According to LAK on r2SCAN geometries, an O atom (bonded to 4 Zn; 2.49 Å from the defect) at an O vacancy (charge +2; the missing O was bonded to 1 In and 3 Zn; nearest metals Zn at 2.2 Å, In at 2.3 Å, Zn at 2.3 Å, Zn at 2.5 Å and Zn at 3.3 Å) in amorphous indium zinc oxide with an atomic In:Zn ratio of 1:5 (remark: such values missed their lab check; a learned potential made the glass) has a C_Q(¹⁷O) of 1.38 MHz.
At the LAK on r2SCAN geometries level, an O atom (bonded to 2 In and 2 Ga; 3.72 Å from the defect) at an O vacancy with one H 3.4 Å away (charge -1; as H on metal; the missing O was bonded to 3 In and 1 Ga; the metals nearest to the vacant site are In at 1.5 Å, In at 2.0 Å, Ga at 2.2 Å, In at 3.3 Å and Ga at 3.6 Å) in amorphous indium gallium oxide with an atomic In:Ga ratio of 1:1 (remark: such values missed their lab check; a learned potential made the glass; metals trap two of the electrons, and in HSE06 such forms are almost never as stable as charge +1) shows a C_Q(¹⁷O) of 2.38 MHz.